Task: estimate the r2SCAN+rVV10 result for a surface Ni atom (bonded to 4 Si, and to Br of the adsorbate; 0.2 Å above the adsorbate-free surface's top heavy atom) beside intact adsorbed HBr on bare, unpassivated NiSi(010) (space group No. 62, Pnma setting, b shortest) (coverage 0.89 per nm²) (remark: the thin slab distorts; the surface is metastable, as it has a lower form; at best metastable, as a reacted form is lower).
Answer: minimum bond distance r_min(Ni–Si) 2.23 Å, length of the longest nickel–silicon bond 2.36 Å and Ni–Br bond length to the adsorbate 2.58 Å